[r2SCAN] tetragonal ruthenium dioxide (space group #136), rutile-type structure, in shear on (010) along [001], other stresses relaxed (remark: this method missed its lab check; run without spin, though a magnetic state lies lower at the highest stress; in r2SCAN an instability sets in before the peak; the crystal gives way abruptly): ideal shear strength τ_max (first peak of true stress vs. strain) = 28.7 GPa
[PBEsol] tetragonal zirconium trialuminide (space group #139), D023 structure, in shear on (001) along [010], other stresses relaxed (remark: the same calculation in r2SCAN missed its lab check): ideal shear strength τ_max (first peak of true stress vs. strain) = 14.2 GPa
[r2SCAN] indium phosphide (space group #216), ordered alloy formed by replacing 1 out of every 8 P atoms with Sb, neutral In8P7Sb cell of symmetry F-43m, in shear on (111) along [11-2], other stresses relaxed (remark: not checked against measurements; earlier instabilities weren't tested): ideal shear strength τ_max (first peak of true stress vs. strain) = 3.99 GPa, engineering shear strain at peak shear stress = 31.5 %, relative change in ideal shear strength τ_max vs. the pure host = -16.1 %
[PBEsol] trigonal Pd2Al3 (space group #164), D513 structure, in shear on (11-20) along [0001], other stresses relaxed (remark: the same calculation in r2SCAN missed its lab check; the indices depend on the axes' setting, which may be turned 180° about c from the usual one): ideal shear strength τ_max (first peak of true stress vs. strain) = 8.73 GPa